With DFT-HSE06, we obtain for tetragonal cadmium tin diarsenide (CdSnAs₂) (P4̄m2, No. 115) (+1.2% biaxial strain parallel to (001)) a calculated band gap of 0.0 eV. Experiment gives unstrained CdSnAs2 (chalcopyrite, I-42d) a band gap of 0.26 eV.
With DFT-PBEsol, we obtain for Sc4Sb3Se (Pmm2) an elastic Debye temperature of 322.7 K.
With HSE12s, we obtain for cubic ordered MgZn₀.₇₅Cd₀.₂₅In (P4̄3m, No. 215) a density of states within about 0.4 eV of the Fermi level of 0.329 states/eV per atom, a highest zone-centre vibration of the computed cell of 208.4 cm⁻¹ and an energy of mixing from MgZnIn and MgCdIn in the F-43m structure of 0.658 meV/atom.
Calculations on RbKCa2P2 (P4mm) with DFT-HSE06 yield a volume of 32 Å³ per atom.
Calculations on monoclinic K₂O₅S₂ (P2₁/m, No. 11) (-2.25% (001) biaxial strain, out-of-plane dimension fixed) with HSE06+BSE yield a binding energy of the lowest direct exciton of 2.087 eV, an energy of the lowest bright exciton of 2.953 eV and a refractive index at 589 nm with excitons of 1.732.
With DFT-r2SCAN, we obtain for trigonal B₂GeMo₆ (P312, No. 149) a density of 8.219 g/cm³, a mean distance to the nearest neighbour of 2.269 Å, a lattice constant a of 5.598 Å, a lattice constant c of 4.988 Å, a mean distance from Ge to its 6 nearest neighbours of 2.435 Å and a mean distance from B to its 6 nearest neighbours of 2.254 Å.
Calculations on tetragonal CdCs₂O₄Zr (I4̄, No. 82) with r2SCAN+D3(BJ) yield a formation energy of -2.3 eV per atom.
Calculations on trigonal CSi₅ (P3m1, No. 156) with DFT-HSE06 yield a calculated band gap of 0.0 eV.